an N vacancy in the near-interface region of a SiO2/Si3N4 heterostructure (5.0 Å from interface 2 in a-Si3N4, coordinated by 3 Si) was studied in TASK (remark: one site in one model; shallow levels aren't counted), where its stable charge with the Fermi level at the VBM of amorphous Si3N4 equals 1 e and its stable charge with the Fermi level at the CBM of amorphous Si3N4 equals -3 e.
the reaction [Co(H2O)6]³⁺ + C3H4N2 ⇌ [Co(C3H4N2)(H2O)5]³⁺ + H2O in aqueous solution (ligand, in any protonation state: pyrazole) was studied in ωB97M-V/SMD//B3LYP-D4 with 12 explicit outer waters plus a DLPNO-CCSD(T) correction found without them (remark: the same calculation in ωB97M-V/SMD missed its lab check; the method's mean absolute error on like measurements is 2.3 log units), where its log10 of the binding constant at 25 °C equals 7.8.